1. CsBa2TaNb2O10 in P4/mmm: HSE theoretical least direct gap 3.78 eV, theoretical band gap with spin-orbit coupling 3.39 eV
2. Ba2AgGaO4 in P4/mmm: HSE theoretical least direct gap 3.06 eV, theoretical band gap with spin-orbit coupling 2.67 eV
3. Ti₆Sn₄W₃MoO₃₂ in P1, triclinic: HSE theoretical least direct gap 3.05 eV, theoretical band gap with spin-orbit coupling 3.06 eV
4. CsRbSi₄O₉ in P6₃, hexagonal: HSE theoretical least direct gap 7.09 eV
5. Li₄Sr₃Ge₂N₆ in Cm, monoclinic: HSE theoretical least direct gap 3.38 eV, theoretical band gap with spin-orbit coupling 3.35 eV
6. In₂AlN₃ in Cmc2₁, orthorhombic: HSE theoretical least direct gap 2.06 eV
7. (H₃O)PbFe₅(HSO₄)₆(SO₄)₆ in P1, triclinic: r2SCAN+U+rVV10 theoretical least direct gap 2.09 eV
8. Gd₃NbO₇ in Cmcm, orthorhombic: HSE theoretical least direct gap 4.55 eV